First-principles data

Sc2Ge2S5 (P-3m1, no. 164), atomically thin sheet, 1 layer thick; DFT (LDA); cleavage energy 0.2 J/m2
TaMoSe4 (Cm), neutral Mo vacancy, 36-atom cell, from the pure elements; rVV10; formation energy 3.5 eV
HfZrC2 (P4/mmm), (110) surface, 9.4 Å film; DFT-PBE; work function 4.0 eV
Pd5CdAs (P4/mmm, no. 123), silicon-for-arsenic substitution (Si_As), 1 in every 4 substituted; DFT-PBE; density of states within about 0.4 eV of the Fermi level 0.414 states/eV per atom
Heusler TiCo2Sn (Fm-3m), (110) surface, 4.2 Å film; DFT (r2SCAN) (remark: doubtful); work function 4.3 eV
BaAg2S2(11-20) surface (P-3m1, no. 164), 8.6 Å thick; PBE0@PBE; calculated band gap 2.9 eV
alpha-quartz SiO2(0001) surface (P3121, no. 152), 7.3 Å thick; DFT-PBE; electron affinity 4.4 eV; vs measured: SiO2 (amorphous): electron affinity 0.9 eV (300 K, approximate)
Si4CGe3 (R3m, no. 160), neutral silicon-site vacancy (V_Si) (site 3 of 4), simulation box of 32 atoms; DFT-PBEsol; mean outward shift of the defect site's first shell of neighbours 0.220 Å; largest shift of a host atom 0.564 Å
MgSn3O4 (I4mm, no. 107); HSEsol; calculated widest gap near the Fermi level 1.928 eV; calculated gap between filled and empty levels 1.928 eV
Co2PtAl (I4/mmm, no. 139); PET-OMat-S (machine-learned potential); shear modulus (Hill average) 57.32 GPa; Young's modulus (Hill average) 154.2 GPa; elastic constant C11 240.7 GPa; elastic constant C12 183.4 GPa; elastic constant C13 138.7 GPa; elastic constant C33 165.7 GPa
BaAlSiH (P3m1), (11-20) surface, 4.3 Å film; MACE-MPA-0 (machine-learned potential); surface energy 0.8 J/m2
Pb3S2Se (Immm, no. 71); DFT-PBEsol; shear modulus (Hill average) 31.55 GPa; Young's modulus (Hill average) 80.07 GPa; Poisson's ratio (Hill average) 0.269; longitudinal speed of sound in a polycrystal 3.543 km/s; transverse speed of sound in a polycrystal 1.992 km/s
Cd3SeS2 (Cmc21), (110) surface, 6.3 Å film; DFT (LDA); ionization energy 6.1 eV
ordered Zr0.5Ti0.5Si2 (Amm2, no. 38), neutral silicon-site vacancy (V_Si) (site 4 of 4), simulation box of 30 atoms; DFT (LDA); density of states within about 0.4 eV of the Fermi level 0.310 states/eV per atom
rocksalt AlAs; DFT-PBEsol (remark: doubtful); density of states within about 0.4 eV of the Fermi level 0.331 states/eV per atom
HfTiO4 (C2), (100) surface, 4.8 Å film; DFT-PBE; electron affinity 4.0 eV